{"compound": "TaWCo9Cu", "space_group": "R3m", "method": "DFT (r2SCAN)", "volume [Å^3/atom]": 11.5}